| Compound | Symmetry | System | Method | Calculated Eg [eV] |
|---|---|---|---|---|
| WMoN2 | P-3m1 | +2.4% biaxial strain in the (0001) plane | PBE+rVV10L | 0.0 |